Calculated properties

When Si replacing Al near the interface of an amorphous Al2O3 layer on amorphous InGa3Zn2O8 (1.9 Å into the amorphous Al2O3 from interface 2, at a site bonded to 4 O) is calculated with HISS (remark: one site in one model; shallow levels aren't counted), the equilibrium charge state over the entire bandgap of amorphous InGa3Zn2O8 is 1 e.